- Ca3In (Fm-3m), -2% (001) biaxial strain: DFT-PBEsol DOS near E_F (about ±0.2 eV) 0.717 states/eV per atom, average Fermi velocity 3.879 10⁵ m/s, elastic strain energy 2.380 meV/atom, average in-plane normal stress (+ tensile, − compressive) -0.557 GPa
- ZnNb2Se6 (P42/mnm): PET-OMat-S (machine-learned potential) (remark: without LO-TO splitting) highest optical phonon frequency at Γ 255 cm^-1
- powellite (CaMoO4): DFT-PBE unit-cell parameter a 5.289 Å, c-axis lattice parameter 11.57 Å, crystal density 4.103 g/cc, average nearest-neighbor distance ⟨d_NN⟩ 1.903 Å [measured: a = 5.226, c = 11.43 Å (scheelite, 298 K, X-ray diffraction), density 4.28 g/cm³ (scheelite)]
- NiCoIn (P63/mmc), at a pressure of 16 GPa: SCAN (remark: doubtful) largest atomic spin magnetic moment 1.385 Bohr magnetons
- O3-NaScO2, -1.5% (0001) biaxial strain: DFT-PBEsol strain perpendicular to the (0001) plane 0.694 %
- hexagonal graphite (C), +1% (0001) biaxial strain: GFN1-xTB (tight binding) (remark: doubtful: differences from other cells or methods may come from unequal k-meshes, smearings or other settings; without LO-TO splitting) highest optical phonon frequency at Γ 1362 cm^-1 [measured: unstrained C (graphite, P63/mmc): highest zone-centre phonon 1588 cm⁻¹ (E2u intralayer mode, IR active, infrared reflectance)]
- Cd5ZnSSe5 (Pm), +3.6% uniaxial strain along [010]: RPBE volume 29 Å³ per atom
- In2GaAlAs4 (Pmm2), shear strain of +2.4% between the [100] and [001] directions: SCAN calculated electronic band gap 0.3 eV
- TiSiO4 (I41md): MACE-MPA-0 (machine-learned potential) lowest optical phonon frequency at Γ (imaginary shown as negative) 152.9 cm^-1
- Cu2S (I41/amd), +2.25% biaxial strain in the (001) plane, other dimensions held: DFT-PBEsol DOS near E_F (about ±0.2 eV) 0.063 states/eV per atom, average in-plane normal stress (+ tensile, − compressive) 4.104 GPa
- W3MoS7Se (P3m1), -1% uniaxial strain along [1-100]: DFT (r2SCAN) (remark: doubtful) effective mass of electrons 0.57 m0
- Ta4RhAl11 (C222): DFT-PBE (remark: doubtful: it includes the strain energy of another functional's geometry) E_form -0.3 eV/atom
- CsCl-type CoFe: DFT-PBE E_form -0.1 eV/atom
- RbEuBr3 (Cmcm): PBE+U volume 39 Å³ per atom
- low cristobalite (SiO2), +2% [110] uniaxial strain, lateral dimensions fixed: DFT-PBEsol calculated electronic band gap 5.5 eV [measured: unstrained SiO2 (phase not stated): band gap 9.0 eV (indirect)]
- Ti3SiO8 (C2/m), -1% (001) biaxial strain: DFT-PBEsol elastic strain energy 2.318 meV/atom, average in-plane normal stress (+ tensile, − compressive) -3.570 GPa